Calculated properties

Zn3Ir2 (C2/m, monoclinic) by DFT-r2SCAN -> EFG tensor eigenvalue V_zz for Ir -11.5 ×10²¹ V/m², EFG asymmetry parameter η at the Ir site 0.57, magnitude of e²qQ/h at the Ir site 226 MHz, Ir NQR frequency ν_NQR (highest line) 119 MHz
InIr2Mg2Sc5 (P4/mbm, tetragonal) by DFT-r2SCAN -> EFG tensor eigenvalue V_zz for Ir 20.5 ×10²¹ V/m², EFG asymmetry parameter η at the Ir site 0.67
AuPd15Hf4 (P4/mmm, tetragonal) by DFT-r2SCAN -> EFG tensor eigenvalue V_zz for Au 3.18 ×10²¹ V/m², EFG asymmetry parameter η at the Au site 0.00, magnitude of e²qQ/h at the Au site 42.1 MHz, Au NQR frequency ν_NQR (highest line) 21.1 MHz
InN (0001)A covered by Ca2PI (0001) by r2SCAN+rVV10 with HSE06 band edges -> VBO (film relative to the substrate) 1.27 eV, CBO (film relative to the substrate) 2.91 eV
Sn3IrLa4 (Pmm2, orthorhombic) by DFT-r2SCAN -> EFG tensor eigenvalue V_zz for Ir -31.0 ×10²¹ V/m², EFG asymmetry parameter η at the Ir site 0.70, magnitude of e²qQ/h at the Ir site 611 MHz, Ir NQR frequency ν_NQR (highest line) 330 MHz
amorphous AlO1.09N0.27 on SiGe by DFT-r2SCAN (remark: a learned potential made the glass; this method failed its lab check) -> insulator mass density ρ 2.942 g/cm³, optical dielectric constant of the insulator 2.980
B-ditantalum pentoxide (C2/c, monoclinic), Fe interstitial (Fe(i)) by r2SCAN with HSE06 band edges (remark: further charges may be stable) -> (0/+) level relative to the valence band maximum 4.16 eV, (0/+) level's depth below the conduction band minimum 0.53 eV
Cr4CaO8 (R-3m, rhombohedral) by DFT-HSE06 -> maximum absolute local magnetic moment on Cr (atomic-sphere integration) 2.58 μB
NbP (001) deposited on rhombohedral InSe (0001) by r2SCAN+rVV10 (remark: this method failed a lab check: work of separation) -> work of separation 0.34 J/m2
CsCu2I3 (Cmcm), on the r2SCAN+rVV10 structure by G0W0@PBE -> calculated minimum direct band gap 3.64 eV
Hg2GeO4 (Fddd, orthorhombic), native Ge interstitial (Ge(i)), in equilibrium with the phases into which the crystal would decompose by r2SCAN+rVV10 with HSE06 band edges (remark: further charges may be stable) -> formation energy at the VBM for charge state +4 -1.56 eV, formation energy at the VBM for charge state +3 0.30 eV
NbAl3Ca3Si2O14 (P321, trigonal), Ti-for-Al substitution (Ti(Al)) by DD-RSH-CAM -> (0/+) level's depth below the conduction band minimum 2.15 eV